bare Cu(111), ordered monolayer of the phosphonic acid C18H39O3P (R-PO(OH)2 → RPO3H* + ½ H2, R = octadecyl), 5.21 molecules per nm², 2 per cell by optB88-vdW on rev-vdW-DF2 geometries (remark: this kind of calculation missed its lab check; such changes were mostly too negative; noisy by about 0.05 eV) -> change in work function on coating -1.02 eV
monoclinic zirconia, aluminum-on-zirconium substitution, charge +1, spin 1, about C1 symmetry, nucleus: O with 1 Al at 2.10 Å and 2 Zr at 2.28 to 2.41 Å, with the most spin by HSE06 (remark: a lower, rearranged state exists) -> isotropic ¹⁷O hyperfine coupling a -26.7 MHz, axial ¹⁷O hyperfine coupling b (A∥ = a + 2b) -63.6 MHz, quadrupole coupling eQVzz/h of ¹⁷O -14.2 MHz, field-gradient asymmetry η 0.19, net spin on the atom (in its Voronoi cell) 0.918 electrons, net s spin on the atom (in its PAW sphere) 0.013 electrons
reaction 1/2 [RhCl(PF3)2]2(g) + 4/3 AlH3(N(CH3)3)(g) → RhAl(s) + 1/3 AlCl3(g) + 4/3 N(CH3)3(g) + 2 PF3(g) + 2 H2(g) by RPBE//rev-vdW-DF2 (remark: this method missed its lab check, putting depositions too far uphill) -> electronic reaction energy -2.46 eV, reaction free energy with each gas at 1 bar (200 °C) -5.20 eV, reaction free energy with each gas at 1 bar (300 °C) -5.72 eV, reaction free energy with each gas at 1 bar (400 °C) -6.23 eV
SiC (P63mc), interstitial Na at the triple Shockley stacking fault (5,3) on (0001), 4H polytype, Zhdanov numbers counted towards the Si face, charge +1, relative to its lowest site in the bulk on the polar fault's lower-energy side by PBEsol on rescaled r²SCAN geometries (VASP) (remark: not checked against measurements; uncertain by about 0.01 eV from the potential step across the fault) -> site energy (2.2 Å from the fault's middle towards the anion face, beside 4 C) 1.445 eV, site energy (2.5 Å from the fault's middle towards the cation face, beside 3 C and 3 Si) 0.189 eV
the gas-phase dissociative ionization e⁻ + Si(NH2)(OMe)2 → Si(NH2)(OMe)⁺ + OCH3 + 2 e⁻ by CCSD(T)//ωB97X-D3(BJ) (remark: not checked against measurements) -> thermochemical threshold energy at 0 K 11.20 eV
amorphous TiO₂ with 4.1 OH/nm², reaction [C5H7O2]* + Ru(tmm)(CO)3 → [C5H7O2]Ru(tmm)(CO)2* + CO (Ru(tmm)(CO)3 = tricarbonyl(trimethylenemethane)ruthenium) at a full inhibitor layer of acetylacetone (enol) (bound by Hacac + OH* → C5H7O2* + H2O; 2.0 per nm²), supercell area 1.46 nm², p_gas = 10 Pa by transition-state theory on optB88-vdW//r²SCAN+rVV10 (remark: not checked against measurements; one patch of a glass that a learned potential made; with estimated vibrations) -> log10 of the net rate per site in s⁻¹, ignoring competing reactions (150 °C) -10.3, log10 of the net rate per site in s⁻¹, ignoring competing reactions (250 °C) -8.5, log10 of the net rate per site in s⁻¹, ignoring competing reactions (350 °C) -7.2
a-InGaZnO₄ cooled at a rate of 3 × 10¹² K/s, O atom (bonded to 3 In and 1 Ga; 3.81 Å from the defect) at an O vacancy holding one H (charge -1; as H on metal; the missing O was bonded to 2 In and 1 Ga; nearest metals Ga at 1.5 Å, In at 1.8 Å, In at 2.3 Å, Zn at 3.1 Å and Zn at 3.2 Å) by LAK on r²SCAN geometries (remark: such values missed their lab check; a learned potential made the glass; it may ionize in a larger cell; metals trap two of the electrons, and in HSE06 such forms are almost never as stable as charge +1) -> quadrupole coupling C_Q of ¹⁷O -2.44 MHz
gaseous HfCp2Me⁻, singlet, anion of: bis(cyclopentadienyl)(methyl)hafnium by ωB97M-V//ωB97X-D3(BJ) (remark: more diffuse functions might bind the anion more) -> electronic energy of the triplet relative to the singlet 0.21 eV
H at an interstitial site in a-In₂O₃, simulation cell of 180 atoms, sample ID 3 by HSE06 + transition-state theory with r²SCAN prefactors (remark: a learned potential made the glass; the activation energy is too high, to judge by measurements) -> log10 of the defect's diffusivity in cm²/s (charge +1, at 100 °C) -18.6, log10 of the defect's diffusivity in cm²/s (charge +1, at 200 °C) -15.0, log10 of the defect's diffusivity in cm²/s (charge +1, at 300 °C) -12.6, log10 of the defect's diffusivity in cm²/s (charge +1, at 400 °C) -11.0
gas-phase reaction TiCp2(OiPr)2 → TiCp2(OiPr) + OiPr by r²SCAN-D4//PBE0-D3(BJ) (remark: not checked against measurements) -> bond dissociation enthalpy at 298 K 287.5 kJ/mol
gaseous c-Si6H12, name: cyclohexasilane by ωB97X-D3(BJ) -> zero-point energy 2.864 eV
bare WC(0001), ending in W, etch step HCl(g) → Cl (on 3 W) + H (on 3 W) (HCl breaking its H-Cl bond), periodic surface cell, 0.88 nm² in area by r²SCAN+rVV10 -> zero-point correction to the reaction energy (from the separated reactants to the product) 0.04 eV
gas-phase reaction Mo(NtBu)2H(NMe2) → Mo(NtBu)2 + HNMe2 by ωB97M(2)//PBE0-D3(BJ) (remark: not checked against measurements; the saddle lies below the separated products; the products need a change of spin) -> activation enthalpy at 298 K (one step) 177.0 kJ/mol
MoPt2-type Ni₂V by HSE06 (remark: not checked against measurements; this method has a lower state, which isn't used) -> ballistic conductance per area (across the (001) plane) 0.686 ×10¹⁵ S/m², ballistic conductance per area (across the (100) plane) 1.48 ×10¹⁵ S/m², ballistic conductance per area (across the (010) plane) 1.14 ×10¹⁵ S/m², ballistic conductance per area (across the (110) plane) 1.38 ×10¹⁵ S/m², ballistic conductance per area (across the (101) plane) 1.43 ×10¹⁵ S/m², ballistic conductance per area (across the (011) plane) 1.07 ×10¹⁵ S/m²
the reaction SiI* → I* + Si* on Si-terminated C54-TiSi2(111) by optB88-vdW//rev-vdW-DF2 (remark: not checked against measurements; the surface itself rearranges) -> reaction energy (each species adsorbed separately) -0.22 eV
alpha-alumina (No. 167) by HSE06 (partly with r²SCAN force constants) + 3- and 4-phonon and isotope scattering (remark: not checked against measurements) -> mean phonon scattering rate at 300 K (2 THz) 40 ns⁻¹, mean phonon scattering rate at 300 K (3 THz) 84 ns⁻¹, mean phonon scattering rate at 300 K (4 THz) 140 ns⁻¹, mean phonon scattering rate at 300 K (6 THz) 280 ns⁻¹, mean phonon scattering rate at 300 K (8 THz) 380 ns⁻¹, mean phonon scattering rate at 300 K (12 THz) 380 ns⁻¹
an isolated pair of neutral V and Au atoms, lowest electronic state found, relative to the separate atoms by scalar-relativistic Hartree-Fock (remark: not checked against measurements) -> interaction energy (2.2 Å apart) -0.116 eV
short-circuited Pt(111)/wurtzite Al₀.₆₇Sc₀.₃₃N(0001)/Pt(111) capacitor, 8 cation planes thick, ordered alloy with zigzag chains of the rarer cation, at -2% biaxial strain, fcc Pt strained to fit the film, abrupt single-domain model, planes counted from the interface that the polarization points away from by r²SCAN+rVV10 (remark: not checked against measurements) -> density of states at the Fermi level in cation plane 1 0.019 per eV per cation, density of states at the Fermi level in cation plane 2 0.0019 per eV per cation, density of states at the Fermi level in cation plane 3 0.00023 per eV per cation, density of states at the Fermi level in cation plane 4 4.6e-05 per eV per cation, density of states at the Fermi level in cation plane 5 0.00016 per eV per cation, density of states at the Fermi level in cation plane 6 0.00043 per eV per cation
reaction Ru(C6H6)(tmm)* + O* → Ru(CH2C(CH)CH2)(C6H6)* + OH* on Ru(0001), tmm: trimethylenemethane by optB88-vdW//rev-vdW-DF2 (remark: this method puts whole depositions too far uphill) -> reaction energy (each species adsorbed separately) -1.84 eV
amorphous indium gallium zinc oxide with an atomic ratio of In:Ga:Zn = 3:1:2, O atom (bonded to 2 In and 1 Ga; 3.28 Å from the defect) at interstitial H (charge +1; as a hydroxyl; nearest metals Zn at 2.5 Å, In at 2.5 Å, Zn at 2.7 Å, In at 2.8 Å and Ga at 3.5 Å) by HSE06 on r²SCAN geometries (remark: such values missed their lab check; a learned potential made the glass; includes a lasting rearrangement of the glass) -> quadrupole coupling C_Q of ¹⁷O 5.77 MHz
amorphous indium-zinc oxide (1:5 In:Zn), O atom (bonded to 4 Zn; 3.89 Å from the defect) at interstitial H (charge -1; as H on metal; nearest metals Zn at 1.6 Å, Zn at 1.7 Å, Zn at 2.7 Å, Zn at 2.7 Å and Zn at 2.8 Å) by LAK on r²SCAN geometries (remark: such values missed their lab check; a learned potential made the glass; usually not the lowest form at this charge) -> quadrupole coupling C_Q of ¹⁷O 2.52 MHz
reaction Hacac* → acac* + H* on Si-terminated PtSi(011) (axes b < a < c), Hacac: acetylacetone (enol), acac: acetylacetonate by harmonic transition-state theory on optB88-vdW//rev-vdW-DF2 (remark: the same calculation in rev-vdW-DF2 missed its lab check on barriers) -> log10 of the forward rate constant in s⁻¹ (200 °C) 4.6, log10 of the forward rate constant in s⁻¹ (300 °C) 6.3, log10 of the forward rate constant in s⁻¹ (400 °C) 7.5, log10 of the backward rate constant in s⁻¹ (300 °C, per site at unit coverages) -1.0, log10 of the reaction probability per collision from the gas (300 °C) 0.0
saddle point for WF₆ + SiH₃NHSiH₃ → W(N(SiH₃)₂)F₅ + HF on the gas-phase potential energy surface, singlet path; second reactant: a molecular model of an imide bridge; surface modeled: silicon nitride by ωB97X-D3(BJ) -> W-F distance (breaking bond) 2.32 Å, W-F Mayer bond order (breaking bond) 0.35, H-N distance (breaking bond) 1.46 Å, H-N Mayer bond order (breaking bond) 0.24, W-N distance (forming bond) 2.06 Å, W-N Mayer bond order (forming bond) 0.88
non-crystalline Si₃N₄ with 4.3 surface NH₂ and 4.3 surface NH per square nanometer, MoO2Cl2 adsorbed on a full inhibitor layer of acetylacetone (enol) (bound by Hacac + NH2* → C5H7O2* + NH3; 3.4 per nm²), less one molecule per cell,, supercell area 1.16 nm², p_gas = 10 Pa by transition-state theory on optB88-vdW//r²SCAN+rVV10 (remark: not checked against measurements; one patch of a glass that a learned potential made; the slab has a lower form; with estimated vibrations) -> log10 of the equilibrium fractional coverage by the intact molecule, ignoring reactions (400 °C) -6.4